DFT results

1. Zr$_{2}$Pd on GaN(000$\bar{1}$): r2SCAN with HSE06 band edges (remark: this method failed its lab check) electron barrier 0.38 eV, hole barrier 2.77 eV
2. a-Lu$_{0.7}$Hf$_{0.3}$O$_{1.2}$N$_{0.3}$/GaN gate stack: r2SCAN with hybrid band edges (remark: a learned potential made the glass; this method failed a lab check: barrier for electrons) electron barrier 1.423 eV